Simulation summary

When a Si dangling bond (backed by three O) with added Cl near the interface of SiO2 on Si(001) (3.1 Å deep in a-SiO₂, measured from interface 1) is calculated with HSE06 hybrid DFT (remark: one site in one model), the total spin magnetic moment (q = 0) is 0.00 Bohr magnetons, the shortest interatomic distance from the Cl atom to a bonded neighbour, Si, charge state 0 is 2.034 angstrom and the net atomic charge on the Cl atom from IAO population analysis, charge state 0 is -0.28 e.
We ran HSE06 hybrid DFT on V_O defect in the interface region of HfO₂ on Si(001) (in a-HfO₂ at a distance of 3.8 Å from interface 1, where the upper Si(001) surface meets HfO₂, at a position bonded to 4 Hf) (remark: one site in one model) and found that its total spin magnetic moment (q = 0) is 0.00 Bohr magnetons and its d_min(Hf–Hf) across the vacancy, q = 0 is 3.25 angstrom.
When an O vacancy near the interface of SiO₂ on 4H-SiC, polar (0001)/(000-1) faces (5.0 Å into a-SiO₂ from interface 1 (a-SiO₂ on Si-face (0001) 4H-SiC), 2 Si neighbors) is calculated with HSE06 hybrid DFT (remark: one site in one model), the total spin magnetic moment (q = +1) is 1 Bohr magnetons, the d_min(Si–Si) across the vacancy, q = +1 is 3.42 angstrom and the maximum Hirshfeld spin moment on a single atom (Si), charge state +1 is 0.38 Bohr magnetons.
When an Ga3≡As• dangling bond near the HfO₂/GaAs(110) interface (GaAs side of interface 2, the lower (110) face of GaAs against HfO₂, 1.1 Å in) is calculated with HSE06 hybrid DFT (remark: one site in one model), the total spin magnetic moment (q = 0) is 1 Bohr magnetons, the shortest interatomic distance from the As atom to a bonded neighbour, Ga, charge state 0 is 2.435 angstrom, the net atomic charge on the As atom from IAO population analysis, charge state 0 is -0.04 e and the maximum Hirshfeld spin moment on a single atom (As), charge state 0 is 0.62 Bohr magnetons.